- Cl diffusion along the symmetrical [1-10] tilt boundary (Σ = 3, (111) boundary plane) in face-centred cubic Rh: RPBE (remark: the same calculation in r2SCAN missed its lab check) activation energy Q for diffusion parallel to [1-10], incl. any defect formation 2.11 eV, activation energy Q for diffusion parallel to [11-2], incl. any defect formation 2.11 eV, activation energy in the easiest direction minus the bulk value -0.48 eV, segregation-corrected activation energy difference, Qgb + E_seg − Q_bulk (easiest direction) -0.57 eV
- cobalt diffusion along the (11-24)[1-100] symmetric tilt grain boundary in hexagonal close-packed ruthenium: DFT-r2SCAN (remark: this method missed its lab check) activation energy Q for diffusion parallel to [1-100], incl. any defect formation 2.53 eV, activation energy Q for diffusion parallel to [22-4-3], incl. any defect formation 2.23 eV, activation energy in the easiest direction minus the bulk value -2.57 eV, segregation-corrected activation energy difference, Qgb + E_seg − Q_bulk (easiest direction) -2.98 eV